Computed values

Compound; Case; Theory; Remark; Result
amorphous SiO2 with 4.1 OH per nm²; "band of the rock of CH3 bonded to C (mixed with the rock of CH2 bonded to C and O; the 3rd highest in wavenumber of 3 such; one mode per cell) at the reacting site after the step O-H* + SiMe3(OEt) → O-SiMe2(OEt)* + CH4, 1.5 nm² cell"; PBEsol; "not checked against measurements; one small patch, and a learned potential made the glass; the product may have lower forms; rough, from few k-points"; infrared intensity (per cell, summed over both in-plane directions) 8.5 km/mol
clean Mo(110); "band of the in-plane vibration of H bonded to three Mo (mixed with the up-and-down vibration of H bonded to three Mo; 4 modes per cell) at the reacting site after the step H2 → H* + H* (H2 dissociates at a bond to H), cell area 1.1 nm²"; r2SCAN+rVV10; "not checked against measurements; the product may have lower forms"; infrared intensity (per cell, field normal to the surface) 0.8 km/mol
amorphous HfO2 with 6.7 OH per nm²; "band of the symmetric Mo-O stretch of O bonded to Hf and Mo (mixed with the bend of OH bonded to two Hf; 2 modes per cell) at the reacting site after the step O-H* + MoO2Cl2 → O-MoO2Cl* + HCl, 1.2 nm² cell"; r2SCAN+rVV10; "not checked against measurements; one small patch, and a learned potential made the glass; the product may have lower forms"; infrared intensity (per cell, field normal to the surface) 130 km/mol
clean Ru(0001); band of the symmetric W-C stretch of C bonded to O and W (one mode per cell) at the reacting site after the step W(CO)6 → W(CO)5* + CO*, cell area 1.0 nm²; rev-vdW-DF2; "not checked against measurements; the product may have lower forms"; infrared intensity (per cell, field normal to the surface) 2.7 km/mol
β-Si3N4(0001) with surface densities of 6.0 nm⁻² for NH2 and 6.0 nm⁻² for NH; "band of the bend of NH bonded to two Si (the 3rd highest in wavenumber of 3 such; one mode per cell) at the reacting site after the step N-HfCl3* + NH3 → N-HfCl2(NH2)* + HCl (earlier: HfCl4 binds at N-H and loses Cl as HCl), cell area 1.5 nm²"; PBEsol; "not checked against measurements; the product may have lower forms; less sure, as it couples to atoms that were held; rough, from few k-points"; infrared intensity (per cell, summed over both in-plane directions) 230 km/mol
Si0.75Ge0.25(001)-2×1 (clean); band of the bend of SiH bonded to three Si (2 modes per cell) at the reacting site after the step AsH3(g) → AsH2* + H* (at the two atoms of one dimer (bare Si and bare Si)), cell area 2.4 nm²; PBEsol; "not checked against measurements; the product may have lower forms; rough, from few k-points"; infrared intensity (per cell, summed over both in-plane directions) 840 km/mol
otherwise H-covered Si(001)-2×1; band of the antisymmetric Ge-H stretch of GeH3 bonded to Ge (2 modes per cell) at the reacting site after the step Ge2H6(g) → Ge2H5* + H* (at the two atoms of one dimer (bare Si and bare Si)), 2.4 nm² cell; rev-vdW-DF2; "not checked against measurements; the product may have lower forms"; infrared intensity (per cell, field normal to the surface) 58 km/mol
clean Al(111); "band of the symmetric N-C stretch of CH3 bonded to N (mixed with the rock of CH3 bonded to N; one mode per cell) at the reacting site after the step SiMe3(NMe2) → SiMe3* + NMe2*, cell area 1.1 nm²"; rev-vdW-DF2; "not checked against measurements; the product may have lower forms"; infrared intensity (per cell, field normal to the surface) 20 km/mol
amorphous InGaZnO4 with 6.9 OH/nm²; band of the torsion of OH bonded to Ga (one mode per cell) at the reacting site before the step O-H* + MoO2Cl2 → O-MoO2Cl* + HCl, cell area 1.2 nm²; PBEsol; "not checked against measurements; one small patch, and a learned potential made the glass"; infrared intensity (per cell, field normal to the surface) 0.2 km/mol
clean W(110); "band of the skeletal bend at C bonded to O and three W (mixed with the W-C stretch of C bonded to O and three W; skeletal bend at W bonded to C, O and 10 W; one mode per cell) at the reacting site after the step Ru(dmbd)(CO)3 → Ru(dmbd)(CO)2* + CO* (dmbd = 2,3-dimethylbutadiene), cell area 1.1 nm²"; rev-vdW-DF2; "not checked against measurements; the product may have lower forms"; infrared intensity (per cell, field normal to the surface) 0.0 km/mol
AlN(10-10), with one OH on each top Al and one H on each top N; "band of the N-H stretch of weakly hydrogen-bonded NH bonded to three Al (the lower in wavenumber of 2 such; one mode per cell) at the reacting site after the step O-H* + MoO2Cl2 → O-MoO2Cl* + HCl, 0.9 nm² cell"; PBEsol; "not checked against measurements; the product may have lower forms"; infrared intensity (per cell, field normal to the surface) 30 km/mol
OH-terminated α-Al2O3(0001) with 15.3 bridging OH nm⁻²; "band of the Mo-O stretch of O bonded to two Al and Mo (mixed with the Al-O stretch of OH bonded to two Al; Al-O stretch of O bonded to two Al and Mo; one mode per cell) at the reacting site after the step O-H* + MoOCl4 → O-MoOCl3* + HCl, cell area 1.4 nm²"; PBEsol; "not checked against measurements; the product may have lower forms; less sure, as it couples to atoms that were held; rough, from few k-points"; infrared intensity (per cell, summed over both in-plane directions) 170 km/mol
clean Si0.25Ge0.75(001)-2×1; band of the symmetric P-H stretch of PH2 bonded to Si (one mode per cell) at the reacting site after the step PH3(g) → PH2* + H* (at the two atoms of one dimer (bare Si and bare Si)), 2.5 nm² cell; rev-vdW-DF2; "not checked against measurements; the product may have lower forms"; infrared intensity (per cell, field normal to the surface) 0.5 km/mol
Ge(100)-(2×1) with coadsorbed OH and H (one pair per dimer, all OH along one edge of the dimer row); "band of the antisymmetric deformation of CH3 bonded to C (mixed with the scissor of CH2 bonded to C and N; 6 modes per cell) at the reacting site after the step O-H* + Hf(NEtMe)4 → O-Hf(NEtMe)3* + HNEtMe, cell area 1.3 nm²"; rev-vdW-DF2; "not checked against measurements; the product may have lower forms"; infrared intensity (per cell, field normal to the surface) 7.0 km/mol